Calculated properties

Compound & Symmetry & Case & Theory & Remark & Result \\
\hline
Hf on Ta's site in amorphous Ta2N & - & mean over sites & r2SCAN & not checked against measurements; a learned potential made the glass & substitution energy with bulk Hf and bulk Ta as reference states -0.57 eV \\
amorphous In-Ga-Zn-O (In:Ga:Zn = 1:1:4) & - & O atom (bonded to 1 Ga and 3 Zn at 1.85 to 2.42 Å), undefected host, quenched structure no. 4 & r2SCAN with semicore states & such values missed their lab check; a learned potential made the glass & C_Q (e²qQ/h) of ¹⁷O 2.61 MHz \\
isolated neutral I–Au atom pair & - & lowest electronic state found, classical scattering, repulsive part of the potential, vs. center-of-mass energy & scalar-relativistic r2SCAN & not checked against measurements & transport cross section at 100 eV 5.78 Å²; transport cross section at 300 eV 3.88 Å²; transport cross section at 1000 eV 2.28 Å²; transport cross section at 3000 eV 1.28 Å² \\
amorphous HfO$_2$ surface bearing 6.7 OH groups per nm² & - & reaction C4H10O3P* + H2O → BuPO3H2 + OH* at a full inhibitor layer of butylphosphonic acid (bound by BuPO3H2 + OH* → PC4H10O3* + H2O; 3.3 per nm²), slab cell with a surface area of 1.19 nm² & ωB97M-V//r2SCAN+rVV10 & r2SCAN+rVV10 missed its lab check on layers' densities and losses; one patch of a glass that a learned potential made; the saddle may be that of another motion & transition-state level, with the zero of energy at the separated reactants 0.07 eV \\
an isolated pair of neutral Cu and Sr atoms & - & lowest electronic state found, relative to the separate atoms & scalar-relativistic Hartree-Fock & not checked against measurements & interatomic potential at 0.25 Å 11162.8 eV; interatomic potential at 0.3 Å 7254.4 eV; interatomic potential at 0.35 Å 4825.9 eV; interatomic potential at 0.4 Å 3370.1 eV; interatomic potential at 0.45 Å 2415.1 eV; interatomic potential at 0.5 Å 1758.2 eV \\
gas-phase dissociation Zn(O2CH)2⁻ (rearranged) → Zn(O2CH)⁻ (rearranged) + O2CH & - & - & ωB97M-V//ωB97X-D3(BJ) & not checked against measurements & dissociation energy D_0 3.29 eV \\
wurtzite AlN doped with Hf (12.5% of cation sites), charge-compensated by cation vacancies (4.17% of cation sites) & - & σ = 0, single SQS configuration, Al$_{40}$Hf$_6$N$_{48}$ & PBEsol & the same calculation in r2SCAN+rVV10 missed its lab check & ε$_∞$,⊥ 4.98; high-frequency dielectric constant parallel to the c axis 5.26 \\
amorphous SiO$_2$ surface bearing 4.1 OH groups per nm² & - & MoO2Cl2 adsorbed on a full inhibitor layer of butyl(dimethylamino)dimethylsilane (bound by SiMe2(nBu)(NMe2) + H* → SiC6H15* + C2H7N; 2.1 per nm²), less one molecule per cell,, slab cell with a surface area of 1.45 nm² & optB88-vdW//r2SCAN+rVV10 & not checked against measurements; one patch of a glass that a learned potential made; the slab has a lower form & molecular ΔE$_{ads}$ (negative for binding) -0.74 eV \\
amorphous Ga-Zn-O with Ga:Zn = 1:5 & - & metal atom (of those within 4 Å) whose 1s level changes most at interstitial H (charge +1) & LAK ΔSCF on r2SCAN geometries & not checked against measurements; a learned potential made the glass; some sites include a lasting rearrangement of the glass & Zn 2p ΔBE spread (1σ over the 6 selected sites that are Zn) 0.30 eV \\
amorphous In-Ga-Zn-O (In:Ga:Zn = 5:1:3) & - & In atom (bonded to 5 O at 2.08 to 2.24 Å) (the higher in coupling of 2 such), undefected host, quenched structure no. 2 & r2SCAN & such values missed their lab check, which had only other elements; a learned potential made the glass & C_Q (e²qQ/h) of ¹¹⁵In -185 MHz; electric field gradient asymmetry parameter 0.72 \\
t-phase Hf$_{0.5}$Zr$_{0.5}$O$_2$ (space group P42/nmc) with 12.5 cation% Gd and 12.5 cation% Ta & - & σ = 0, single SQS configuration, Hf$_{12}$Zr$_{12}$Gd$_4$Ta$_4$O$_{64}$ & r2SCAN+rVV10 & - & effective coordination number of Gd 7.8; mean bond distance of Gd to its bonded neighbours 2.343 angstrom; effective coordination number of Hf 6.8; mean bond distance of Hf to its bonded neighbours 2.148 angstrom; effective coordination number of Zr 6.6; mean bond distance of Zr to its bonded neighbours 2.149 angstrom \\
pristine m-ZrO$_2$(-111) & - & ordered monolayer of the phosphonic acid C12H27O3P (R-PO(OH)2 → RPO3H* + H*, R = dodecyl, H* on a surface anion) & optB88-vdW on rev-vdW-DF2 geometries & this kind of calculation missed its lab check; at one density or more, a proton has passed between the heads, so the equation gives their average form; at one density or more, protons moved, so the layer isn't quite the equation's product & more stable of the coverages 2.25 and 4.51 by energy per molecule 2.25 molecules/nm² \\
gas-phase reaction SnH3(OMe) → SnH2(OMe) + H & - & - & ωB97M-V//PBE0-D3(BJ) & - & enthalpy of bond dissociation at 298 K 309.2 kJ mol⁻¹; ΔG$_{rxn}$ at 298 K and 1 bar 273 kJ mol⁻¹; ΔG$_{rxn}$ at 500 K and 1 bar 248 kJ mol⁻¹; ΔG$_{rxn}$ at 700 K and 1 bar 222 kJ mol⁻¹ \\
C & Fd-3m & interstitial Cr & r2SCAN with HSE06 band edges & a lower state may be missing & zero-phonon line for hole capture in charge state -1 3.80 eV; Franck–Condon shift for hole capture at charge -1 0.14 eV; ⟨ħω⟩ (h⁺ capture, initial q = -1) 120 meV; lower bound to the Huang-Rhys S factor for hole capture at a centre in charge state -1 1.1; classical barrier for nonradiative hole capture in charge state -1 24.51 eV; emission FWHM at 300 K for hole capture in charge state -1 0.30 eV \\
amorphous In-Zn-O with In:Zn = 1:3 & - & O atom (of those within 4 Å) whose 1s level changes most at an O vacancy (charge +2) & r2SCAN with a full core hole & such values missed their lab check; a learned potential made the glass; some sites include a lasting rearrangement of the glass & O K-edge XAS centroid (528–548 eV, 1 eV broadening, calibrated to the measured ZnO peak), averaged over the 6 sites bonded to 1 In and 3 Zn 538.58 eV; O K-edge XAS centroid (528–548 eV, 1 eV broadening, calibrated to the measured ZnO peak, averaged over the 3 O sites bonded to 4 Zn) 538.52 eV; O K-edge XANES onset energy shift with respect to the same atom in the defect-free host, 16-site average -0.24 eV; O K-edge absorption onset shift relative to the same atom without the defect, minimum over 16 sites -1.01 eV; O K-edge XANES onset shift vs. the same atom without the defect (max of 16 sites) 0.52 eV; 1σ spread in the O K-edge onset shift across 16 sites 0.42 eV \\
gas-phase ion-pair formation e⁻ + Ta(NtBu)(NEtMe) → Ta(NEtMe)⁻ + NtBu⁺ (rearranged) + e⁻ & - & - & B2GP-PLYP-D3(BJ)//ωB97X-D3(BJ) & not checked against measurements & 0 K thermochemical threshold energy 12.23 eV \\